Calculated properties

We ran ωB97X-D3(BJ) on the transition state of the gas-phase abstraction Rh(EtCp)(chd) + Br → Rh(cyclo[C(CHCH3)CHCHCHCH])(chd) + HBr (doublet path; chd: 1,3-cyclohexadiene) and found that its magnitude of the imaginary vibrational frequency is 647 1/cm, its Hirshfeld charge of the first reactant fragment is 0.23 e and its sum of atomic spin populations over the first reactant is 0.74.
When Sn-doped BAs (F-43m, 3.12% of B sites substituted, 1.1×10²¹ cm⁻³) (periodic neutral impurities, r2SCAN lattice of the undoped host, spin-orbit coupling neglected) is calculated with LAK on r²SCAN geometries (remark: the same calculation in HSE06 missed its lab check), the theoretical E_g(charged) − E_g(neutral) for the undoped host with as many extra electrons in jellium is -0.009 eV, the optical mass of the pristine host at the same free-electron density with compensating jellium is 0.377 m_e and the unscreened plasma frequency of the undoped host with the same number of electrons in a jellium background is 2.04 eV.